r2SCAN meta-GGA gives an H-decorated N dangling bond with two Si neighbours near the interface of Si3N4 on the polar surfaces of Al0.25Ga0.75N (depth 2.6 Å in a-Si3N4 from interface 2 with the N face (000-1) of Al0.25Ga0.75N) (remark: one site in one model; a lower structure may be missing; a form with H as a separate proton is probably lower; not checked against measurements) a binding energy (positive if bound) relative to interstitial H 5.7 Å into the amorphous Si3N4 (Fermi level at the VBM of Al0.25Ga0.75N) of -1.29 eV.